Simulation summary

Within r2SCAN meta-GGA, an O atom (bonded to 2 In and 1 Ga at 1.87 to 2.09 Å) in amorphous In-Ga oxide (In:Ga = 1:2) (defect-free, quenched sample 2) (remark: such values missed their lab check; a learned potential made the glass) is found to have a ¹⁷O QCC (C_Q) of 5.12 MHz and an asymmetry η$_Q$ of the quadrupole coupling tensor of 0.33.
the reaction SiH* → H* + Si* on Si-terminated IrSi(011) (axes b < a < c) was studied in RPBE//rev-vdW-DF2 (remark: not checked against measurements), where its reaction energy relative to isolated adsorbed species, without coadsorbate interactions equals -0.03 eV.
A Zn atom (bonded to 4 O; 3.14 Å from the defect) at an O vacancy (charge 0; the missing O was bonded to 1 Ga and 2 Zn; nearest metals Ga at 1.4 Å, Zn at 1.8 Å, Ga at 2.9 Å, Zn at 3.1 Å and Ga at 3.8 Å) in low-density a-InGaZnO$_4$ model with ρ = 5.53 g·cm⁻³ was studied in LAK on r2SCAN geometries (remark: such values missed their lab check; a learned potential made the glass), where its ⁶⁷Zn NQCC (C_Q) equals 35.4 MHz.
Within r2SCAN+rVV10, wurtzite Al$_{0.83}$Sc$_{0.17}$N doped with 8.33% La on the cation sites (stress-free, one quasi-random Al36Sc8La4N48 cell, single domain) (remark: this method missed its lab check) is found to have a piezoelectric charge coefficient (d33) of 12.3 pm/V, a piezoelectric charge coefficient (d31) of -4.8 pm/V, a piezoelectric charge coefficient (d15) of -5.1 pm/V and a clamped-film piezoelectric coefficient d33,f along c of 7.99 pm/V.
Within r2SCAN+rVV10, a C atom (in C6H17N2OZr; bonded to 3 H and N; C-N 1.45 Å) of the adsorbed product of the step O-Zr(NEtMe)3* + H2O → O-Zr(NEtMe)2(OH)* + HNEtMe (earlier: Zr(NEtMe)4 binds at O-H and loses NEtMe as HNEtMe) on α-cristobalite SiO$_2$(101) surface with 4.9 single silanol groups per nm² (coverage 0.61 per nm²) (remark: the product may have lower forms) is found to have a C-H bond distance of 1.10 Å and a height above the topmost non-hydrogen atom of the adsorbate-free surface of 3.2 Å.
W(CO)$_6$-adsorbed hydroxylated m-HfO$_2$ (-111) surface, 2.3 bridging and 2.3 terminal OH groups/nm² (coverage 0.76 per nm², intact) was studied in RPBE-D3//r2SCAN+rVV10 (remark: not checked against measurements; a bond of the surface opens), where its adsorption energy (negative if bound) equals -0.42 eV.
Within scalar-relativistic r2SCAN, the Ba–Lu pair (neutral atoms, isolated) (lowest electronic state found, positive if the Lu end is positive) is found to have a dipole moment with the atoms 1.5 Å apart of -1.12 D, a dipole moment with the atoms 1.6 Å apart of -1.17 D, a dipole moment with the atoms 1.8 Å apart of -1.38 D, a dipole moment with the atoms 2 Å apart of -2.33 D, a dipole moment with the atoms 2.2 Å apart of -5.96 D and a dipole moment with the atoms 2.4 Å apart of -5.80 D.
Within r2SCAN meta-GGA, an O vacancy with added 2 F near the interface of amorphous HfO2 on amorphous InGa3Zn2O8 (2.0 Å into the amorphous HfO2 from interface 1) (remark: one site in one model; a metastable level in HSE06; the glass itself may hold the carrier; includes a wider rearrangement of the stack; the same calculation in HSE06 missed its lab check) is found to have a +2/+1 trap level above the valence band edge of amorphous InGa$_3$Zn$_2$O$_8$ of 0.90 eV.
Within r2SCAN+rVV10, rutile TiO$_2$ with 1 In_Ti and 1 H_i per 8-f.u. cell (lowest arrangement found, stress-free, space group P1) (remark: not checked against measurements) is found to have an O contribution to the valence band maximum of 0.98, a Ti contribution to the conduction band minimum of 0.95 and an O contribution to the conduction band minimum of 0.05.
Within r2SCAN with semicore states, a Zn atom (bonded to 4 O at 1.91 to 2.12 Å) in gallium zinc oxide (amorphous, 2 Ga per 1 Zn) (defect-free, quenched sample 1) (remark: such values missed their lab check; a learned potential made the glass) is found to have a ⁶⁷Zn NQCC (C_Q) of 24.5 MHz.
Within ωB97M(2)//PBE0-D3(BJ), the gas-phase reaction La(iPrCp)3 + H2O → La(iPrCp)2(OH) + iPrCpH (remark: not checked against measurements) is found to have an enthalpy of reaction at 298 K of 56.9 kJ mol⁻¹.
Within PBEsol + Boltzmann transport with a constant relaxation time, SrIrIn$_2$ (Cmcm) (r2SCAN structure, axes a < c < b) (remark: the same calculation in r2SCAN missed its lab check on Hall coefficients for a constant mean free path; the mean Hall coefficient's sign depends on the scattering that is assumed; so anisotropic that a polycrystal's value can lie far from the mean) is found to have an ordinary Hall coefficient for B ∥ a and ω$_{cτ}$ ≪ 1 at 295 K (R$_H$ < 0 for electrons) of -1.99 ×10⁻¹⁰ m³/C, an ordinary Hall coefficient for B ∥ b and ω$_{cτ}$ ≪ 1 at 295 K (R$_H$ < 0 for electrons) of 1.58 ×10⁻¹⁰ m³/C, an ordinary weak-field Hall coefficient at 295 K with the field along the c axis (negative for electron-like carriers) of 1.19 ×10⁻¹⁰ m³/C and a 295 K ordinary Hall coeff. (low field, avg. over directions, − for electrons, + for holes) of 0.263 ×10⁻¹⁰ m³/C.